Calculated properties

| crystal | symmetry | method | result |
|---|---|---|---|
| La2Pt3Zn2 | Cmcm | DFT-r2SCAN | states at Fermi level with spin-orbit coupling 0.50 per eV per atom; cohesive energy with spin-orbit coupling 4.71 eV/atom |
| Fe-Ni-Pt compound Fe$_3$Ni$_2$Pt$_4$ | C2/m, #12 | DFT-r2SCAN | mean Bader basin volume (Fe) 10.0 Å³; mean Bader basin volume (Ni) 10.7 Å³; mean Bader basin volume (Pt) 17.3 Å³ |